We ran r2SCAN on Te4 V2 Zr1 (Cm) and found that its density is 6.358 g/cm³, its mean distance to the nearest neighbour is 2.811 Å, its lattice constant a is 14.59 Å, its lattice constant b is 4.045 Å, its lattice constant c is 7.019 Å and its β of the conventional cell is 117.5 °.